First-principles data

When a surface Hf atom (bonded to 6 O, and to O of the adsorbate; 1.0 Å below the adsorbate-free surface's top heavy atom) beside the adsorbed product of the step O-Hf(NMe2)3* + H2O → O-Hf(NMe2)2(OH)* + HNMe2 (earlier: Hf(NMe2)4 binds at O-H and loses NMe2 as HNMe2) on hydroxylated monoclinic HfO2 (001) facet with 7.6 μ-OH groups per nm² (adsorbate coverage of 0.95 per nm²) is calculated with PBEsol ΔSCF on r2SCAN+rVV10 geometries (remark: its lab check passed, but had no case like this; the product may have lower forms; less sure for a transition metal in a compound), the Hf 4f7/2 binding energy shift relative to the substrate peak is -0.07 eV.